Relaxed structures from a DFT study of a neutral As atom on N's site in clean AlN(10-10)

They can include metastable forms and reference structures, such as a clean host or a free molecule. Learned potentials proposed many of the starting structures, and made any amorphous part.

A slab (Al80AsH16N79), relaxed in r2SCAN+rVV10 with the first 48 atoms held:
176
Lattice="12.4152 0 0 0 9.9456 0 0 0 25" pbc="T T F"
H 0 4.48 6
H 3.104 4.48 6
H 6.208 4.48 6
H 9.311 4.48 6
H 0 9.453 6
H 3.104 9.453 6
H 6.208 9.453 6
H 9.311 9.453 6
H 0 2.213 6.542
H 3.104 2.213 6.542
H 6.208 2.213 6.542
H 9.311 2.213 6.542
H 0 7.186 6.542
H 3.104 7.186 6.542
H 6.208 7.186 6.542
H 9.311 7.186 6.542
Al 0 0 7.501
Al 3.104 0 7.501
Al 6.208 0 7.501
Al 9.311 0 7.501
N 0 1.898 7.501
N 3.104 1.898 7.501
N 6.208 1.898 7.501
N 9.311 1.898 7.501
Al 0 4.973 7.501
Al 3.104 4.973 7.501
Al 6.208 4.973 7.501
Al 9.311 4.973 7.501
N 0 6.871 7.501
N 3.104 6.871 7.501
N 6.208 6.871 7.501
N 9.311 6.871 7.501
Al 1.552 2.486 8.397
Al 4.656 2.486 8.397
Al 7.76 2.486 8.397
Al 10.863 2.486 8.397
N 1.552 4.385 8.397
N 4.656 4.385 8.397
N 7.76 4.385 8.397
N 10.863 4.385 8.397
Al 1.552 7.459 8.397
Al 4.656 7.459 8.397
Al 7.76 7.459 8.397
Al 10.863 7.459 8.397
N 1.552 9.357 8.397
N 4.656 9.357 8.397
N 7.76 9.357 8.397
N 10.863 9.357 8.397
N 1.553 1.88 10.176
N 4.656 1.88 10.176
N 7.758 1.88 10.176
N 10.863 1.881 10.177
Al 1.554 4.949 10.184
Al 4.656 4.949 10.184
Al 7.758 4.949 10.184
Al 10.863 4.948 10.185
N 1.553 6.852 10.175
N 4.656 6.853 10.175
N 7.759 6.852 10.175
N 10.863 6.852 10.175
Al 1.552 9.922 10.183
Al 4.656 9.922 10.183
Al 7.759 9.922 10.183
Al 10.863 9.922 10.183
Al 0.001 2.471 11.081
Al 3.105 2.471 11.081
Al 6.207 2.471 11.081
Al 9.31 2.471 11.081
N 0.003 4.366 11.089
N 3.106 4.367 11.092
N 6.206 4.367 11.092
N 9.309 4.366 11.089
Al 0.001 7.443 11.079
Al 3.104 7.444 11.079
Al 6.207 7.444 11.079
Al 9.311 7.443 11.078
N 0.001 9.339 11.087
N 3.104 9.339 11.087
N 6.207 9.339 11.087
N 9.311 9.339 11.087
N 0.003 1.88 12.873
N 3.106 1.88 12.873
N 6.206 1.88 12.873
N 9.308 1.88 12.873
Al 0.005 4.952 12.88
Al 3.108 4.953 12.883
Al 6.204 4.953 12.883
Al 9.306 4.952 12.88
N 0.002 6.851 12.869
N 3.105 6.852 12.87
N 6.206 6.852 12.871
N 9.309 6.851 12.869
Al 0.001 9.926 12.877
Al 3.104 9.926 12.878
Al 6.207 9.926 12.878
Al 9.31 9.926 12.877
Al 1.556 2.471 13.768
Al 4.656 2.472 13.768
Al 7.755 2.471 13.768
Al 10.863 2.471 13.76
N 1.56 4.366 13.781
N 4.656 4.368 13.791
N 7.752 4.366 13.781
N 10.863 4.365 13.761
Al 1.553 7.444 13.761
Al 4.656 7.444 13.763
Al 7.758 7.444 13.761
Al 10.863 7.445 13.756
N 1.553 9.34 13.772
N 4.656 9.339 13.771
N 7.759 9.34 13.772
N 10.863 9.34 13.767
N 1.56 1.883 15.567
N 4.656 1.879 15.563
N 7.752 1.883 15.567
N 10.863 1.875 15.556
Al 1.56 4.942 15.587
Al 4.656 4.95 15.598
Al 7.752 4.942 15.587
Al 10.863 4.946 15.558
N 1.556 6.845 15.557
N 7.755 6.845 15.557
N 10.863 6.85 15.551
N 4.656 6.85 15.561
Al 1.552 9.923 15.575
Al 4.656 9.921 15.573
Al 7.759 9.923 15.575
Al 10.863 9.917 15.572
Al -0.001 2.48 16.418
Al 3.115 2.471 16.444
Al 6.197 2.471 16.444
Al 9.312 2.48 16.418
N 9.316 4.367 16.438
N 12.41 4.367 16.438
Al 0 7.453 16.41
Al 3.104 7.463 16.415
Al 6.207 7.463 16.415
Al 9.311 7.453 16.41
N 0.001 9.338 16.448
N 3.105 9.344 16.449
N 6.207 9.344 16.449
N 9.311 9.338 16.448
N 3.119 4.364 16.507
N 6.193 4.364 16.507
N 9.316 1.842 18.249
N 12.411 1.842 18.249
N 3.085 6.84 18.237
N 6.227 6.84 18.236
N 9.317 6.825 18.245
N 12.409 6.825 18.245
N 3.111 1.841 18.265
N 6.201 1.841 18.265
Al 9.342 4.925 18.305
Al 12.384 4.925 18.305
Al 3.105 9.876 18.325
Al 6.206 9.876 18.325
Al 9.316 9.896 18.324
Al 12.411 9.896 18.324
Al 3.009 4.951 18.361
Al 6.302 4.952 18.361
Al 1.545 2.573 18.905
Al 7.766 2.573 18.905
Al 10.863 2.584 18.896
Al 1.539 7.572 18.894
Al 7.773 7.572 18.894
Al 10.863 7.565 18.893
Al 4.656 7.51 18.95
Al 4.656 2.443 19.068
N 1.481 4.318 19.077
N 7.831 4.318 19.077
N 10.863 4.332 19.089
N 1.547 9.319 19.094
N 4.656 9.283 19.093
N 7.765 9.319 19.094
N 10.863 9.312 19.094
As 4.656 4.518 20.119

A slab (Al80AsH16N79), relaxed in r2SCAN+rVV10 with the first 48 atoms held:
176
Lattice="12.4152 0 0 0 9.9456 0 0 0 25" pbc="T T F"
H 0 4.48 6
H 3.104 4.48 6
H 6.208 4.48 6
H 9.311 4.48 6
H 0 9.453 6
H 3.104 9.453 6
H 6.208 9.453 6
H 9.311 9.453 6
H 0 2.213 6.542
H 3.104 2.213 6.542
H 6.208 2.213 6.542
H 9.311 2.213 6.542
H 0 7.186 6.542
H 3.104 7.186 6.542
H 6.208 7.186 6.542
H 9.311 7.186 6.542
Al 0 0 7.501
Al 3.104 0 7.501
Al 6.208 0 7.501
Al 9.311 0 7.501
N 0 1.898 7.501
N 3.104 1.898 7.501
N 6.208 1.898 7.501
N 9.311 1.898 7.501
Al 0 4.973 7.501
Al 3.104 4.973 7.501
Al 6.208 4.973 7.501
Al 9.311 4.973 7.501
N 0 6.871 7.501
N 3.104 6.871 7.501
N 6.208 6.871 7.501
N 9.311 6.871 7.501
Al 1.552 2.486 8.397
Al 4.656 2.486 8.397
Al 7.76 2.486 8.397
Al 10.863 2.486 8.397
N 1.552 4.385 8.397
N 4.656 4.385 8.397
N 7.76 4.385 8.397
N 10.863 4.385 8.397
Al 1.552 7.459 8.397
Al 4.656 7.459 8.397
Al 7.76 7.459 8.397
Al 10.863 7.459 8.397
N 1.552 9.357 8.397
N 4.656 9.357 8.397
N 7.76 9.357 8.397
N 10.863 9.357 8.397
N 1.554 1.88 10.177
N 4.654 1.88 10.177
N 7.758 1.88 10.178
N 10.865 1.88 10.178
Al 1.553 4.948 10.183
Al 4.654 4.948 10.183
Al 7.758 4.948 10.182
Al 10.865 4.948 10.182
N 1.553 6.852 10.173
N 4.654 6.852 10.173
N 7.758 6.853 10.172
N 10.865 6.853 10.172
Al 1.553 9.922 10.185
Al 4.654 9.922 10.185
Al 7.758 9.923 10.185
Al 10.865 9.923 10.185
Al 0.004 2.469 11.085
Al 3.104 2.468 11.088
Al 6.204 2.469 11.085
Al 9.311 2.47 11.082
N 0.002 4.365 11.086
N 3.104 4.365 11.09
N 6.206 4.365 11.086
N 9.311 4.365 11.081
Al 0.001 7.445 11.074
Al 3.104 7.443 11.079
Al 6.206 7.445 11.074
Al 9.311 7.446 11.07
N 0.002 9.341 11.093
N 3.104 9.339 11.095
N 6.205 9.341 11.093
N 9.311 9.342 11.089
N 0.008 1.879 12.88
N 3.104 1.877 12.883
N 6.199 1.879 12.881
N 9.311 1.881 12.877
Al 3.104 4.949 12.88
Al 0.003 4.952 12.874
Al 6.205 4.952 12.874
Al 9.311 4.954 12.866
N 0.001 6.852 12.861
N 3.104 6.85 12.869
N 6.207 6.852 12.861
N 9.311 6.853 12.853
Al 0.006 9.926 12.888
Al 3.104 9.923 12.89
Al 6.202 9.926 12.888
Al 9.311 9.928 12.882
Al 7.763 7.45 13.743
Al 10.86 7.45 13.743
Al 1.557 2.463 13.785
Al 4.65 2.463 13.786
Al 7.753 2.47 13.766
Al 10.87 2.47 13.766
N 1.553 4.359 13.775
N 4.655 4.359 13.775
N 7.761 4.365 13.759
N 10.862 4.365 13.759
Al 1.549 7.445 13.755
Al 4.659 7.445 13.755
N 1.555 9.342 13.793
N 4.653 9.342 13.793
N 7.757 9.345 13.776
N 10.866 9.345 13.776
N 1.535 6.841 15.541
N 4.673 6.841 15.541
N 7.764 6.855 15.525
N 10.859 6.855 15.525
N 1.568 1.872 15.598
N 4.639 1.872 15.598
N 7.751 1.883 15.567
N 10.872 1.883 15.567
Al 1.543 4.941 15.571
Al 4.665 4.941 15.571
Al 7.763 4.952 15.551
Al 10.86 4.952 15.551
Al 1.567 9.914 15.613
Al 4.641 9.914 15.613
Al 7.755 9.926 15.587
Al 10.867 9.926 15.587
Al 9.311 2.497 16.395
N 6.218 4.342 16.437
N 12.404 4.342 16.437
Al 3.104 7.423 16.384
Al 9.311 7.446 16.399
Al 6.222 7.493 16.39
Al 12.401 7.493 16.39
Al 0.012 2.454 16.462
Al 3.104 2.483 16.481
Al 6.196 2.454 16.462
N 3.104 4.358 16.461
N 9.311 4.386 16.453
N 3.104 9.297 16.494
N 9.311 9.332 16.452
N 0.004 9.376 16.483
N 6.204 9.376 16.483
N 6.349 6.824 18.142
N 12.274 6.824 18.143
N 9.311 1.843 18.204
Al 6.34 4.997 18.226
Al 12.283 4.997 18.226
N 3.104 6.805 18.156
N -0.001 1.885 18.336
N 6.209 1.885 18.336
Al 3.104 4.938 18.284
Al 9.311 4.939 18.338
N 9.311 6.838 18.256
Al 9.311 9.911 18.312
Al 0.062 9.86 18.413
Al 6.145 9.86 18.413
Al 3.104 9.368 18.459
Al 7.805 2.559 18.887
Al 10.818 2.559 18.887
Al 1.473 7.199 18.93
Al 4.735 7.198 18.931
Al 7.786 7.627 18.882
Al 10.837 7.627 18.882
As 3.104 1.726 19.009
N 7.775 4.306 19.106
N 10.847 4.306 19.106
N 1.46 4.72 19.134
N 4.748 4.72 19.134
N 7.768 9.369 19.115
N 10.855 9.369 19.115
Al 1.235 2.95 19.225
Al 4.973 2.95 19.225
N 1.476 8.966 19.152
N 4.731 8.966 19.152

A slab (Al80AsH16N79), relaxed in r2SCAN+rVV10 with the first 48 atoms held:
176
Lattice="12.4152 0 0 0 9.9456 0 0 0 25" pbc="T T F"
H 0 4.48 6
H 3.104 4.48 6
H 6.208 4.48 6
H 9.311 4.48 6
H 0 9.453 6
H 3.104 9.453 6
H 6.208 9.453 6
H 9.311 9.453 6
H 0 2.213 6.542
H 3.104 2.213 6.542
H 6.208 2.213 6.542
H 9.311 2.213 6.542
H 0 7.186 6.542
H 3.104 7.186 6.542
H 6.208 7.186 6.542
H 9.311 7.186 6.542
Al 0 0 7.501
Al 3.104 0 7.501
Al 6.208 0 7.501
Al 9.311 0 7.501
N 0 1.898 7.501
N 3.104 1.898 7.501
N 6.208 1.898 7.501
N 9.311 1.898 7.501
Al 0 4.973 7.501
Al 3.104 4.973 7.501
Al 6.208 4.973 7.501
Al 9.311 4.973 7.501
N 0 6.871 7.501
N 3.104 6.871 7.501
N 6.208 6.871 7.501
N 9.311 6.871 7.501
Al 1.552 2.486 8.397
Al 4.656 2.486 8.397
Al 7.76 2.486 8.397
Al 10.863 2.486 8.397
N 1.552 4.385 8.397
N 4.656 4.385 8.397
N 7.76 4.385 8.397
N 10.863 4.385 8.397
Al 1.552 7.459 8.397
Al 4.656 7.459 8.397
Al 7.76 7.459 8.397
Al 10.863 7.459 8.397
N 1.552 9.357 8.397
N 4.656 9.357 8.397
N 7.76 9.357 8.397
N 10.863 9.357 8.397
N 1.553 1.88 10.178
N 4.654 1.88 10.178
N 7.761 1.879 10.175
N 10.861 1.879 10.175
Al 1.552 4.948 10.184
Al 4.655 4.948 10.184
Al 7.765 4.951 10.177
Al 10.857 4.951 10.177
N 1.551 6.853 10.178
N 4.657 6.853 10.178
N 7.762 6.854 10.175
N 10.861 6.854 10.175
Al 1.552 9.922 10.185
Al 4.655 9.922 10.185
Al 7.761 9.922 10.184
Al 10.861 9.922 10.184
Al 3.104 2.474 11.088
Al 6.209 2.467 11.081
Al 9.311 2.47 11.084
Al 12.414 2.467 11.081
N 3.104 4.368 11.095
N 6.218 4.363 11.069
N 9.311 4.368 11.091
N 12.405 4.363 11.069
Al 3.104 7.44 11.085
Al 6.211 7.447 11.079
Al 9.311 7.446 11.085
Al 12.412 7.447 11.079
N 3.104 9.339 11.092
N 6.21 9.341 11.09
N 9.311 9.34 11.095
N 12.413 9.341 11.09
Al 6.237 4.95 12.844
Al 12.386 4.95 12.844
N 3.104 1.889 12.884
N 6.213 1.88 12.873
N 9.311 1.88 12.876
N 12.41 1.88 12.873
Al 3.104 4.943 12.895
Al 9.311 4.956 12.882
N 3.104 6.843 12.882
N 6.216 6.85 12.869
N 12.407 6.85 12.869
N 9.311 6.855 12.878
Al 3.104 9.933 12.882
Al 6.212 9.929 12.882
Al 9.311 9.925 12.888
Al 12.411 9.929 12.882
N 1.507 4.362 13.736
N 4.701 4.362 13.736
Al 1.547 7.458 13.748
Al 4.661 7.458 13.748
Al 1.546 2.456 13.787
Al 4.662 2.456 13.787
Al 7.762 2.471 13.773
Al 10.861 2.471 13.773
N 7.766 4.371 13.783
N 10.857 4.371 13.783
Al 7.761 7.446 13.775
Al 10.862 7.446 13.775
N 1.552 9.333 13.76
N 4.656 9.333 13.76
N 7.758 9.34 13.786
N 10.865 9.34 13.786
Al 1.329 5.039 15.474
Al 4.879 5.039 15.474
N 1.513 1.77 15.554
N 4.694 1.77 15.554
N 7.762 1.879 15.57
N 10.861 1.879 15.57
Al 7.798 4.945 15.598
Al 10.824 4.945 15.598
N 1.504 6.923 15.559
N 4.704 6.923 15.559
N 7.769 6.85 15.576
N 10.854 6.85 15.576
Al 1.525 9.827 15.587
Al 4.682 9.827 15.587
Al 7.764 9.926 15.592
Al 10.859 9.926 15.592
Al 0.006 2.475 16.431
Al 6.201 2.475 16.431
Al 9.311 2.479 16.438
Al 9.311 7.467 16.44
Al 3.104 2.1 16.466
N 6.278 4.368 16.495
N 9.311 4.361 16.487
N 12.345 4.368 16.495
Al 3.104 7.358 16.495
Al 6.239 7.469 16.465
Al 12.384 7.469 16.465
N 3.104 9.31 16.515
N 6.235 9.337 16.5
N 9.311 9.349 16.474
N 12.388 9.337 16.5
As 3.104 4.382 16.675
N 0.009 1.887 18.272
N 6.198 1.887 18.272
N 9.311 1.862 18.276
N 0.006 6.825 18.302
N 6.202 6.825 18.302
N 9.311 6.837 18.275
N 3.104 1.782 18.378
Al 0.013 4.924 18.412
Al 6.194 4.924 18.412
Al 9.311 4.936 18.358
Al 3.104 9.858 18.444
Al 6.219 9.931 18.363
Al 9.311 9.91 18.353
Al 12.404 9.931 18.363
N 3.104 6.88 18.496
Al 7.76 2.612 18.92
Al 10.863 2.612 18.92
Al 3.104 5.028 18.917
Al 7.764 7.573 18.931
Al 10.859 7.573 18.931
Al 1.564 2.608 18.954
Al 4.643 2.608 18.954
Al 1.509 7.611 19.003
Al 4.698 7.611 19.003
N 7.77 4.357 19.135
N 10.853 4.357 19.135
N 7.764 9.324 19.122
N 10.859 9.324 19.122
N 1.514 9.352 19.173
N 4.693 9.352 19.173
N 1.486 4.331 19.389
N 4.721 4.331 19.389

A slab (Al80AsH16N79), relaxed in r2SCAN+rVV10 with the first 48 atoms held:
176
Lattice="12.4152 0 0 0 9.9456 0 0 0 25" pbc="T T F"
H 0 4.48 6
H 3.104 4.48 6
H 6.208 4.48 6
H 9.311 4.48 6
H 0 9.453 6
H 3.104 9.453 6
H 6.208 9.453 6
H 9.311 9.453 6
H 0 2.213 6.542
H 3.104 2.213 6.542
H 6.208 2.213 6.542
H 9.311 2.213 6.542
H 0 7.186 6.542
H 3.104 7.186 6.542
H 6.208 7.186 6.542
H 9.311 7.186 6.542
Al 0 0 7.501
Al 3.104 0 7.501
Al 6.208 0 7.501
Al 9.311 0 7.501
N 0 1.898 7.501
N 3.104 1.898 7.501
N 6.208 1.898 7.501
N 9.311 1.898 7.501
Al 0 4.973 7.501
Al 3.104 4.973 7.501
Al 6.208 4.973 7.501
Al 9.311 4.973 7.501
N 0 6.871 7.501
N 3.104 6.871 7.501
N 6.208 6.871 7.501
N 9.311 6.871 7.501
Al 1.552 2.486 8.397
Al 4.656 2.486 8.397
Al 7.76 2.486 8.397
Al 10.863 2.486 8.397
N 1.552 4.385 8.397
N 4.656 4.385 8.397
N 7.76 4.385 8.397
N 10.863 4.385 8.397
Al 1.552 7.459 8.397
Al 4.656 7.459 8.397
Al 7.76 7.459 8.397
Al 10.863 7.459 8.397
N 1.552 9.357 8.397
N 4.656 9.357 8.397
N 7.76 9.357 8.397
N 10.863 9.357 8.397
N 1.533 1.874 10.162
N 4.656 1.88 10.169
N 7.779 1.874 10.162
N 10.863 1.88 10.18
Al 10.863 4.948 10.187
Al 1.545 4.952 10.182
Al 4.656 4.95 10.185
Al 7.766 4.953 10.182
N 1.547 6.855 10.176
N 4.656 6.853 10.181
N 7.764 6.855 10.176
N 10.863 6.853 10.178
Al 1.548 9.917 10.187
Al 4.656 9.918 10.187
Al 7.764 9.917 10.187
Al 10.863 9.922 10.19
Al 3.078 2.466 11.04
Al 6.233 2.466 11.04
Al 9.315 2.468 11.092
Al 12.411 2.468 11.092
N -0.001 4.367 11.099
N 3.097 4.363 11.082
N 6.214 4.363 11.082
N 9.312 4.367 11.099
Al 3.099 7.448 11.081
Al 6.213 7.448 11.081
Al 9.314 7.443 11.09
Al 12.412 7.443 11.09
N -0.001 9.34 11.103
N 3.102 9.34 11.093
N 6.21 9.34 11.093
N 9.312 9.34 11.103
N 3.075 1.877 12.814
N 6.236 1.877 12.814
N 9.313 1.882 12.888
N 12.413 1.882 12.888
Al 9.315 4.949 12.893
Al 12.412 4.949 12.893
Al 3.071 4.967 12.869
Al 6.24 4.967 12.869
N 3.073 6.846 12.868
N 6.238 6.846 12.868
N 9.315 6.852 12.883
N 12.412 6.852 12.883
Al 0 9.93 12.899
Al 3.116 9.913 12.896
Al 6.195 9.913 12.896
Al 9.311 9.93 12.899
Al 4.656 2.582 13.518
N 4.656 4.448 13.737
Al 4.656 7.352 13.746
Al 1.555 2.457 13.796
Al 7.757 2.457 13.796
Al 10.863 2.468 13.789
N 1.548 4.355 13.795
N 7.764 4.355 13.795
N 10.863 4.367 13.8
Al 10.863 7.444 13.783
Al 1.543 7.457 13.779
Al 7.769 7.457 13.779
N 4.656 9.228 13.752
N 10.863 9.34 13.799
N 1.556 9.354 13.803
N 7.756 9.354 13.803
As 4.656 1.826 15.641
N 1.469 1.874 15.611
N 7.843 1.874 15.611
N 10.863 1.868 15.588
Al 4.656 4.877 15.616
Al 10.863 4.949 15.607
Al 1.504 4.965 15.588
Al 7.807 4.965 15.588
N 1.513 6.842 15.566
N 4.656 6.833 15.594
N 7.799 6.842 15.566
N 10.863 6.851 15.585
Al 4.656 9.495 15.625
Al 1.557 9.903 15.627
Al 7.754 9.903 15.627
Al 10.863 9.914 15.609
Al 9.36 2.475 16.48
Al 12.367 2.475 16.48
N 9.327 4.36 16.503
N 12.399 4.36 16.503
N 3.038 4.475 16.535
N 6.274 4.475 16.535
Al 3.061 7.331 16.487
Al 6.251 7.331 16.487
Al 9.321 7.463 16.453
Al 12.406 7.463 16.453
N 3.047 9.202 16.531
N 6.265 9.202 16.531
N 9.32 9.342 16.504
N 12.407 9.342 16.504
Al 2.826 2.62 16.636
Al 6.485 2.62 16.636
N 9.33 1.852 18.332
N 12.397 1.852 18.332
N 0.003 6.822 18.287
N 9.309 6.822 18.287
N 3.015 1.847 18.397
N 6.296 1.847 18.397
Al 3.095 4.933 18.438
Al 6.217 4.933 18.438
Al 9.314 4.928 18.373
Al 12.413 4.928 18.373
N 3.104 6.816 18.361
N 6.208 6.816 18.361
Al 3.077 9.888 18.371
Al 6.234 9.888 18.371
Al 9.32 9.893 18.386
Al 12.406 9.893 18.386
Al 4.656 2.54 18.876
Al 4.656 7.6 18.947
Al 10.863 7.551 18.937
Al 10.863 2.605 18.977
Al 1.541 7.568 18.959
Al 7.77 7.568 18.959
Al 1.496 2.579 19.083
Al 7.816 2.579 19.083
N 4.656 4.288 19.117
N 4.656 9.351 19.12
N 1.53 4.339 19.176
N 7.781 4.339 19.176
N 10.863 4.356 19.154
N 1.535 9.313 19.169
N 7.777 9.313 19.169
N 10.863 9.296 19.154

A slab (Al80AsH16N79), relaxed in r2SCAN+rVV10 with the first 48 atoms held:
176
Lattice="12.4152 0 0 0 9.9456 0 0 0 25" pbc="T T F"
H 0 4.48 6
H 3.104 4.48 6
H 6.208 4.48 6
H 9.311 4.48 6
H 0 9.453 6
H 3.104 9.453 6
H 6.208 9.453 6
H 9.311 9.453 6
H 0 2.213 6.542
H 3.104 2.213 6.542
H 6.208 2.213 6.542
H 9.311 2.213 6.542
H 0 7.186 6.542
H 3.104 7.186 6.542
H 6.208 7.186 6.542
H 9.311 7.186 6.542
Al 0 0 7.501
Al 3.104 0 7.501
Al 6.208 0 7.501
Al 9.311 0 7.501
N 0 1.898 7.501
N 3.104 1.898 7.501
N 6.208 1.898 7.501
N 9.311 1.898 7.501
Al 0 4.973 7.501
Al 3.104 4.973 7.501
Al 6.208 4.973 7.501
Al 9.311 4.973 7.501
N 0 6.871 7.501
N 3.104 6.871 7.501
N 6.208 6.871 7.501
N 9.311 6.871 7.501
Al 1.552 2.486 8.397
Al 4.656 2.486 8.397
Al 7.76 2.486 8.397
Al 10.863 2.486 8.397
N 1.552 4.385 8.397
N 4.656 4.385 8.397
N 7.76 4.385 8.397
N 10.863 4.385 8.397
Al 1.552 7.459 8.397
Al 4.656 7.459 8.397
Al 7.76 7.459 8.397
Al 10.863 7.459 8.397
N 1.552 9.357 8.397
N 4.656 9.357 8.397
N 7.76 9.357 8.397
N 10.863 9.357 8.397
N 1.526 1.874 10.136
N 4.682 1.874 10.136
N 7.761 1.883 10.185
N 10.862 1.883 10.185
Al 7.763 4.944 10.192
Al 10.86 4.944 10.192
Al 1.519 4.968 10.179
Al 4.688 4.968 10.179
N 1.52 6.847 10.173
N 4.687 6.847 10.173
N 7.763 6.853 10.182
N 10.86 6.853 10.182
Al 1.565 9.903 10.199
Al 4.642 9.903 10.199
Al 7.759 9.926 10.193
Al 10.864 9.926 10.193
Al 3.104 2.586 10.846
Al -0.001 2.457 11.116
Al 6.209 2.457 11.116
Al 9.311 2.466 11.098
N 6.212 4.356 11.114
N 9.311 4.367 11.113
N 12.411 4.356 11.114
N 3.104 4.454 11.058
Al 3.104 7.344 11.065
Al 9.311 7.443 11.096
Al 6.219 7.455 11.097
Al 12.403 7.455 11.097
N 3.104 9.218 11.062
N 9.311 9.34 11.107
N 0.002 9.354 11.117
N 6.206 9.354 11.117
As 3.104 1.824 12.939
N 6.296 1.877 12.926
N 9.311 1.87 12.893
N 12.327 1.877 12.926
Al 3.104 4.883 12.925
Al 6.252 4.969 12.898
Al 9.311 4.958 12.908
Al 12.371 4.969 12.898
N 3.104 6.838 12.911
N 6.244 6.845 12.883
N 12.379 6.845 12.883
N 9.311 6.855 12.896
Al 3.104 9.501 12.92
Al 0.002 9.912 12.927
Al 6.206 9.912 12.927
Al 9.311 9.919 12.906
Al 7.815 2.467 13.819
Al 10.808 2.467 13.819
N 7.778 4.364 13.824
N 10.845 4.364 13.824
Al 1.508 7.342 13.83
Al 4.7 7.342 13.83
Al 7.77 7.45 13.803
Al 10.853 7.45 13.803
N 1.496 9.216 13.849
N 4.712 9.216 13.849
N 7.77 9.339 13.821
N 10.853 9.339 13.821
N 1.487 4.456 13.857
N 4.72 4.456 13.857
Al 1.285 2.59 13.972
Al 4.923 2.59 13.972
N 7.776 1.879 15.628
N 10.847 1.879 15.628
Al 7.766 4.946 15.632
Al 10.857 4.946 15.632
N 7.761 6.851 15.605
N 10.862 6.851 15.605
Al 1.536 9.906 15.621
Al 4.671 9.906 15.621
Al 7.767 9.915 15.631
Al 10.856 9.915 15.631
N 1.485 1.877 15.699
N 4.722 1.877 15.699
Al 1.538 4.96 15.679
Al 4.669 4.96 15.679
N 1.546 6.843 15.652
N 4.662 6.843 15.652
Al 3.104 2.467 16.47
Al 9.311 2.484 16.506
N 3.104 4.354 16.513
N 6.228 4.363 16.536
N 9.311 4.37 16.525
N 12.395 4.363 16.536
Al 3.104 7.468 16.48
Al 6.219 7.461 16.486
Al 9.311 7.454 16.474
Al 12.404 7.461 16.485
N 6.221 9.342 16.525
N 9.311 9.339 16.522
N 12.402 9.342 16.525
N 3.104 9.356 16.5
Al 6.256 2.476 16.552
Al 12.367 2.477 16.552
N 3.104 1.853 18.322
N 9.311 1.855 18.346
N 3.104 6.824 18.315
N 6.213 6.825 18.323
N 9.311 6.825 18.311
N 12.409 6.825 18.323
N 6.228 1.851 18.373
N 12.395 1.851 18.373
Al 3.104 4.923 18.393
Al 6.216 4.928 18.409
Al 9.311 4.93 18.399
Al 12.407 4.929 18.409
Al 3.104 9.901 18.384
Al 6.215 9.895 18.404
Al 9.311 9.896 18.403
Al 12.408 9.895 18.404
Al 1.553 2.59 18.965
Al 4.655 2.59 18.965
Al 7.771 2.597 19.014
Al 10.852 2.597 19.014
Al 1.551 7.563 18.956
Al 4.656 7.563 18.956
Al 7.764 7.562 18.966
Al 10.859 7.562 18.966
N 1.554 9.311 19.15
N 4.654 9.311 19.15
N 1.551 4.342 19.157
N 4.657 4.341 19.157
N 7.766 4.35 19.183
N 10.857 4.349 19.183
N 7.763 9.308 19.173
N 10.859 9.308 19.173
